Calculated properties

Compound, Space group, System, Functional, Remark, Result, expt.
NbS2, -, "two-dimensional (2D) nanosheet, two monolayers stacked with a 180° twist, sulfur above sulfur", DFT (LDA), -, mean density of states in a window of roughly ±0.2 eV centred on E_F 0.842 states/eV per atom, -
InGaSeTe, -, "two-dimensional (2D) nanosheet, parallel bilayer, Te-on-In stacking", HSEsol, doubtful, CBM depth below vacuum 4.45 eV, -
NbMoS4, "P-6m2, no. 187", -, DFT (LDA), doubtful: it includes the strain energy of another functional's geometry, formation energy per atom -1.12 eV per atom, -
BaSrTi2O6, Pmma, 2 + 2 superlattice, GLLB-SC, -, calculated band gap E_g 3.80 eV, "Ba0.5Sr0.5TiO3 (alloy, Pm-3m): optical gap 3.05 eV (film, spin-coated at 5500 rpm on Si(100), annealed 850 C, reflectance Tauc plot)"